Calculated properties

α-Ga2O3 (R-3c), (0001) surface, 6.7 Å film
functional: rev-vdW-DF2
EA: 4.18 eV
measured: Ga2O3 (C2/m): electron affinity 4 eV (approximate)

InP, (110) film, about 12 Å thick
functional: DFT (LDA)
a-axis lattice constant: 4.117 Å
b-axis lattice constant: 5.823 Å
mean nearest-neighbour distance: 2.505 Å
out-of-plane distance between the outermost atoms: 10.80 Å

InGa₃Al₂N₆ (P3m1, #156), mercury at the aluminum position (HgAl) (site 1 of 2), substitution level 1/6
functional: DFT (PBE)
remark: doubtful: the moment doesn't fit the electron count, so bands are partly filled on this k-mesh
net spin magnetisation per cell: 0.739 μ_B
largest single-site spin moment (m_max): 0.049 μ_B

HfZrSe₆ (Pm, #6)
functional: DFT (LDA)
remark: doubtful: it includes the strain energy of another functional's geometry
formation energy: -1.07 eV/atom

HfVSi₄ (Amm2, #38)
functional: DFT (PBE)
density of electronic states g(E) within roughly 0.2 eV on either side of the Fermi level: 0.602 states/eV per atom

ZnSiN₂ (11-20) (P3m1, #156), d_slab = 7.6 Å
functional: revPBE+D3(BJ)
computed direct gap E_g,dir: 1.152 eV

cubic BN (110), d_slab = 6.4 Å
functional: SevenNet-0 (machine-learned potential)
E_surf: 2.54 J/m^2

In₂AlGaSb₄ (I-42m, #121)
functional: PET-MAD-S 1.6+D3(BJ) (machine-learned potential)
bulk modulus: 47 GPa